First-principles data

Within r²SCAN+rVV10, a top Ti atom (originally bonded to 5 O) carrying 3 HCOO (the surface has 3 H on its O atoms) on clean rutile TiO2(110) surface (periodic surface cell, 1.15 nm² in area) (remark: a state may be metastable; sensitive to the slab's thickness) is found to have a net Bader charge on the Ti atom of 2.36 e, a total ligand charge by Bader partitioning of -1.99 e, an outward relaxation of the Ti atom of 1.64 angstrom, a minimum Ti-surface bond length of 1.89 angstrom and a Nb(Ti–surface), remaining of 3.